First-principles data

When the (In(Ge)–S(Ge)) defect complex in diamond-cubic germanium (at the measured lattice, charge +1) is calculated with r2SCAN, the mean Bader charge on 3 Ge atoms at 3.1 Å from the defect centre is 0.23 e, the mean Bader charge on 3 Ge atoms at 3.2 Å from the defect centre is -0.13 e, the mean Bader charge on 5 Ge atoms at 4.2 Å from the defect centre is 0.00 e, the mean Bader charge on 3 Ge atoms at 5.0 Å from the defect centre is 0.00 e and the mean Bader charge on 3 Ge atoms at 5.1 Å from the defect centre is 0.01 e.

We ran transition-state theory with Eckart tunneling on PBE0-D3(BJ)//ωB97X-D3(BJ) on the gas-phase formation of SiBr3I and AlBrI2 from SiBr4 and AlI3 via ligand exchange (remark: not checked against measurements) and found that its decadic logarithm of the reaction rate constant in cm³ per molecule per second at 100 °C in the high-pressure limit is -23.4, its decadic logarithm of the reaction rate constant in cm³ per molecule per second at 200 °C in the high-pressure limit is -21.8, its decadic logarithm of the reaction rate constant in cm³ per molecule per second at 300 °C in the high-pressure limit is -20.7 and its decadic logarithm of the reaction rate constant in cm³ per molecule per second at 400 °C in the high-pressure limit is -19.9.

We ran r2SCAN on HSE06 geometries on the (C(O)–Ta(Hf)) defect complex in monoclinic hafnium dioxide (P21/c) (charge +2, spin 1/2, on the O site with 3 Hf at a mean 2.08 Å, about C1 symmetry, nucleus: Hf with 6 O at 2.06 to 2.24 Å and 1 C at 2.28 Å, 2.28 Å from the atom with the most spin) (remark: hardly checked against measurements for such a metal; the isotropic part lacks core polarization) and found that its ¹⁷⁷Hf isotropic hyperfine parameter a_iso is -18.5 MHz and its ¹⁷⁷Hf anisotropic hyperfine parameter b (A∥ = a + 2b) is 0.83 MHz.

When grain boundary diffusion of Li along the Σ5 (310)[001] symmetric tilt grain boundary in fcc Rh is calculated with PBEsol (remark: the same calculation in r2SCAN missed its lab check; may depend on the cell's width), the migration activation energy Em of interstitial(cy) Li parallel to [001] is 1.70 eV and the migration activation energy Em of interstitial(cy) Li parallel to [1-30] is 1.28 eV.

We ran r2SCAN+rVV10//rev-vdW-DF2 on CH3OH(ads) → CH3(ads) + OH(ads) on EtCp-precovered Ru(10-15) (1.8 (EtCp) per nm²) (1.69 nm² cell) (remark: the same calculation in rev-vdW-DF2 missed its lab check on clean surfaces' barriers; any barrier to entering the layer is left out; only an estimate, as no saddle converged) and found that its ETS − E(gas-phase reactant) is -0.39 eV.

We ran LDA on (Na, Nb) co-substituted perovskite BaTiO3 (2 Na on Ba sites and 2 Nb on Ti sites per 8 formula units) (one quasi-random cell, stress-free, space group Cm, pseudocubic axes a ≤ b ≤ c) (remark: the same calculation in r2SCAN+rVV10 missed its lab check; the cell is polar, so this may be a frozen ferroelectric's response) and found that its soft phonon frequency for polarization along a is 79 cm⁻¹, its soft-mode frequency ωs in the b direction is 79 cm⁻¹, its soft TO mode frequency for E ∥ c is 87 cm⁻¹, its soft-mode fraction of the ionic dielectric constant along a is 0.26, its ratio of the soft-mode dielectric strength to the ionic permittivity along b is 0.26 and its relative weight of the soft mode in the phonon part of the permittivity (E ∥ c) is 0.18.

When the reaction chd* → cyclo[CH2CHCHCHCHCH]* + H* on Mo(110) precovered with 2.9 (CH3)3CN per nm² (1.75 nm² cell, chd: 1,3-cyclohexadiene) is calculated with RPBE//rev-vdW-DF2 (remark: any barrier to entering the layer is left out), the ETS − E(gas-phase reactant) is 1.70 eV.

When nickel monoaluminide (Pm-3m) (under a constant hydrostatic tension of 2 GPa, in shear on (110) along [001], other stresses relaxed, stress and strain counted from the hydrostatic state) is calculated with r2SCAN (remark: past the first instability in r2SCAN), the minimum acoustic wave modulus ρv_min² (21% shear strain) is -2.5 GPa.